First-principles data

reaction Si2Cl6* → 2 SiCl3* on Si-terminated CoSi2(111) precovered with 0.7 iPr-dad per nm², 1.49 nm² cell, iPr-dad: 1,4-diisopropyl-1,4-diazabutadiene; r2SCAN+rVV10//rev-vdW-DF2 (remark: the same calculation in rev-vdW-DF2 missed its lab check on clean surfaces' barriers; only an estimate, as no saddle converged); activation energy (Ea) relative to the adsorbed reactant state 1.35 eV; ETS − E(gas-phase reactant) 0.65 eV
Zn diffusion along the Si-terminated 3C-SiC(111)/Cu(111) coincidence interface, matched at 13:9 surface cells, rotated by 13.9°, SiC strained by -1.4% and -1.4%; DFT-PBEsol (remark: the same calculation in r2SCAN missed its lab check; an idealized interface); [-101] diffusion activation energy, migration plus any defect formation 1.81 eV; [1-21] diffusion activation energy, migration plus any defect formation 1.81 eV; activation energy difference relative to bulk diffusion, along the easiest direction -0.20 eV; activation enthalpy of s·δ·Dgb relative to volume diffusion, lowest-energy direction -0.20 eV
zinc-blende GaAs [F-43m], Te on As's site next to a vacancy of Ga, charge -1, spin 1/2, about Cs symmetry, nucleus: As with 3 Ga at 2.45 Å, with the most spin; DD-PBE0 on HSE06 geometries (remark: sensitive to the k-mesh); net unpaired spin inside the atomic Voronoi polyhedron 0.376 electrons
aqueous-phase reaction of NH2O⁻ with SiHF2-SiH3 (Si cluster model) that breaks the Si-Si bond, 3 further explicit waters, etchant at 1 mol/L, associative path; ωB97M-V/C-PCM//B3LYP-D4 (remark: this method missed its lab check; no saddle was found, so a constrained structure stands in for it); ΔG of TS1 for Si-O bond formation at 25 °C with respect to the separate reactants 30.0 kJ/mol
In-Ga-Zn oxide (amorphous, 1:3:6 metal atomic ratio), Ga atom (with a share of the trapped electrons; neighbours O at 1.91, 1.93 and 1.96 Å; nearest metal Zn at 2.55 Å; 1.65 Å from the defect) at an O vacancy with one H 2.5 Å away (charge -1; as H on metal; the missing O was bonded to 1 Ga and 2 Zn; the metals nearest to the vacant site are Zn at 1.3 Å, Ga at 1.7 Å, Ga at 2.8 Å, Zn at 2.9 Å and Zn at 3.4 Å); DFT (r2SCAN) (remark: not checked against measurements; a learned potential made the glass; metals trap two of the electrons, and in HSE06 such forms are almost never as stable as charge +1; without the cell's charged background, about 0.2 eV higher per unit of positive charge; with the core hole its sign may differ); initial-state Ga 1s binding energy relative to the average for gallium in the defect-free film 0.00 eV; ΔEB(Ga 1s, initial state) with respect to the same site in the defect-free cell 0.60 eV
monoclinic HfO2 [P21/c, no. 14], nearest-neighbor Al_Hf–Ta_Hf pair, charge -1, spin 1/2, about C1 symmetry; hybrid DFT (HSE06); total spin-up minus spin-down population of the Al atoms 0.00 electrons; total spin-up minus spin-down population of the Hf atoms 0.09 electrons; total spin-up minus spin-down population of the O atoms 0.25 electrons; total spin-up minus spin-down population of the Ta atoms 0.66 electrons
α-cristobalite SiO2(101) with 4.9 single silanols per nm², those unreacted O-H bonds that were held in place (5 per cell) around the step O-H* + Hf(NEt2)4 → O-Hf(NEt2)3* + HNEt2, 1.6 nm² cell; finite-field PBEsol (remark: not checked against measurements; each bond is taken as a local mode); total IR intensity of their stretching modes before the reaction step (electric field normal to the surface) 35 km/mol
rhombohedral Bi2Te3 [R-3m, no. 166], point defect Br_Te, on the 3a site with 6 Bi neighbours at a mean 3.27 Å, with the pure elements as reservoirs; hybrid DFT (HSE06) (remark: not checked against measurements); midgap formation energy -0.67 eV; preferred defect charge q with the electron chemical potential at mid-gap 1 e; formation energy E_f of the defect with charge +1 for a Fermi level at the top of the valence band -1.10 eV